With r2SCAN0, we obtain for ZnIn2SnO6 in No. 146 (-2.4% uniaxial strain parallel to [0001]) (remark: doubtful: the step to a band edge, which was taken from another method's bands, may not hold here) a calculated E_gap of 4.1 eV.
With r2SCAN-L, we obtain for Nb3Zn2In in No. 123 (in the unit cell of Hf3Zn2In) a calculated E_gap of 0.0 eV.
Calculations on LuGaO3 in No. 167 with DFT-HSE06 yield a calculated E_gap of 5.6 eV.
With DFT-HSE06, we obtain for InAl3P2As2 in No. 160 (at 2 gigapascals) a calculated E_gap of 1.9 eV.
Calculations on Zn7P in No. 225 with DFT-HSE06 yield a calculated E_gap of 0.0 eV.
With DFT-HSE06, we obtain for TaHfWMo in F-43m a calculated E_gap of 0.0 eV.
Calculations on Ag2TlBiCl6 in No. 146 with DFT (LDA) yield a calculated E_gap of 2.2 eV.
With rVV10, we obtain for Ga2SeS in R3m a calculated E_gap of 0.6 eV.